Simulation summary

With DFT (PBEsol), we obtain for the (010) surface of La2S3 (C2/m) (12.6 Å film) an EA of 2.8 eV.